Simulation summary

Within r²SCAN+rVV10, MgZrSe3 [P21/m] is found to have an effective mass of holes at 5° to the ab-plane normal of 0.25 m0, an effective hole mass parallel to b of 0.98 m0 and a hole effective mass at 5 degrees from the crystallographic a direction of 1.2 m0.
Y2HoK3Se6 [C2/m, monoclinic] was studied in r²SCAN+rVV10, where its hole effective mass along a equals 0.51 m0, its effective hole mass parallel to b equals 0.51 m0 and its hole effective mass mh* normal to the (001) plane equals 3.0 m0.
CrBa2H7 [C2/c, monoclinic] was studied in r²SCAN, where its effective mass of holes in the c direction equals 23 m0 and its effective hole mass parallel to b equals 35 m0.
RuCuLiF6 [Pc, monoclinic] was studied in r²SCAN, where its effective hole mass parallel to b equals 6.4 m0, its hole effective mass at 2 degrees from the crystallographic a direction equals 6.5 m0 and its effective mass of holes at 2° to the ab-plane normal equals 15 m0.